Computed values

Q: What does DFT-PBEsol give for the (110) surface of InTl2GaSe4 (P2/m) (13.6 Å film)?
A: The mean distance to the nearest neighbour is 2.599 Å, the distance between the film's outermost nuclei is 13.70 Å and the shortest distance between two atoms is 2.366 Å.